Computed values

crystal	symmetry	observed	method	remark	formation energy [eV per atom]
Ge9C	R3m	-	GGA-PBEsol	-	0.28
ordered In0.75Ga0.25Sb	No. 121	-	SCAN	doubtful: it includes the strain energy of another functional's geometry	-0.17
Hf2ZrVN4	No. 156	-	r²SCAN	-	-1.59
Zr2CO	No. 166	-	OFR2	-	-1.94
Al2PbBr6	No. 146	-	rSCAN	doubtful: it includes the strain energy of another functional's geometry	-1.21
Y2AgSn	Fm-3m	-	GGA-PBEsol	-	-0.58
Ba2CdO3	Immm	-	HSE	doubtful: it includes the strain energy of another functional's geometry	-2.02
CaAuAg	No. 44	-	AM05	doubtful: it includes the strain energy of another functional's geometry	-0.46
VMoSiGe	No. 25	-	DFT-LDA	-	-0.23
TaWRu4	Cmmm	-	GGA-PBEsol	-	0.16
InGa4PBi4	No. 160	-	r²SCAN	-	-0.02
ordered In0.5Ga0.5S	No. 140	-	HSE	doubtful: it includes the strain energy of another functional's geometry	-0.65
BaGa2Se4	No. 66	-	GGA-PBEsol	-	-1.08
CuPS4	P-1	-	r2SCAN+D4	-	-0.28
GaSb2O4Br	No. 123	-	HSE	-	-1.25
MgSn3	No. 139	-	MACE-MPA-0 (machine-learned potential)	-	-0.02
Cu2ZrSeS2	Cm	-	SG4	-	-0.83
HgIn2SeTe3	No. 1	-	DFT-LDA	doubtful: it includes the strain energy of another functional's geometry	-0.28
KZrPO5	No. 15	-	r2SCAN+D3(BJ)	doubtful: it includes the strain energy of another functional's geometry	-2.97
BaSO4	No. 141	BaSO4 (barite, Pnma): formation enthalpy -1473 kJ/mol (298 K)	r²SCAN	-	-2.41
CdScGaSe2Te2	C2	-	OFR2	-	-0.77
AuAgIn4	No. 123	-	WC	-	-0.16
BaY2Se3	No. 164	-	HSE	-	-2.06
RbZnInBr6	No. 149	-	optPBE-vdW	-	-1.30
CuZnGe	No. 216	-	vdW-DF3-opt1	-	0.01
Ba4Zn3AgGe4	No. 121	-	DFT-LDA	doubtful: it includes the strain energy of another functional's geometry	-0.47
SrBi2ZrO6	No. 148	-	GGA-PBEsol	-	-2.22
YAuO2	No. 166	-	RPA@r2SCAN	-	-2.44
Zr2SnSe6	No. 164	-	HSE06+D3(BJ)	-	-1.18
CdLaCuGa2	No. 119	-	LAK	doubtful: it includes the strain energy of another functional's geometry	-0.43
Zr6RuAlC4	P-6m2	-	r²SCAN	-	-0.83
Ba2MgCdAu4Zn4	C2/m	-	GGA-PBEsol	-	-0.45